Computed values

DFT-r2SCAN run on CeNi₄Al [No. 65] finished: volume = 14.0 Å³/atom
an optimally tuned hybrid (PBE-based) run on Lu₂HgF₈ [No. 8] finished: optimally tuned αSR = 45.0 %, spread Ω of the Wannier function used in the optimal tuning = 0.32 Å²
DFT-PBE run on CrB-type ScGa finished: bulk elastic modulus = 76 GPa
DFT-r2SCAN run on CsWF7 [R3] finished: theoretical density = 4.95 g/cm³, cohesive energy (E_coh) = 4.67 eV atom⁻¹